First-principles data

When the 19 non-hydroxyl O atoms (those within 4 Å of the defect) at an O vacancy holding two H (charge 0; as one H on metal and a hydroxyl; the missing O was bonded to 3 In; nearest metals In at 2.0 Å, In at 2.1 Å, In at 2.3 Å, Zn at 3.0 Å and Zn at 3.2 Å) in InGaZnO$_4$ in the amorphous state is calculated with r²SCAN (remark: not checked against measurements; a learned potential made the glass; it may ionize in a larger cell; includes a lasting rearrangement of the glass), the mean initial-state O 1s core-level shift (CLS) in binding energy vs. the same atoms without the defect is 0.10 eV.
We ran RPBE//r²SCAN+rVV10 on the etch step I(g) → I (on the site's own Ge), with the surface's Ge-I parted (the first reaction of I• near the Ge-Si back bond of (*Si)GeI3) on Si(111) covered by 1 ML H (one per top Si atom) (cell area 1.15 nm²) (remark: r2SCAN+rVV10 missed its lab check on barriers; a barrierless path may exist; another bond may react more easily; semilocal DFT tends to lower or remove radicals' barriers; without the halogen atom's spin-orbit coupling) and found that its relative energy of the transition state, with the separated reactants as zero is 0.57 eV.